Computed values

r²SCAN gives the (11-23) surface plane of Ba2 O16 Ti7 (space group No. 148) (top layer 2 O, then 3 O) a surface energy of 0.4 J/m².